Within r2SCAN, tetragonal ScCoC$_{2}$ (P4/nmm, tetragonal) is found to have an atomic volume of 10 Å3/atom.
The (11-20) surface of Mn2Co4GaGe (R-3m) was studied in PET-MAD, on structures that it relaxed and DFT didn't (remark: on (11−20), next to Co and Mn), where its dissociation barrier of adsorbed N$_{2}$ (MLIP, on MLIP-relaxed structures) equals 0.61 eV and its E$_{TS}$ for N$_{2}$ dissociation (relaxed and evaluated with an ML potential) equals -0.69 eV.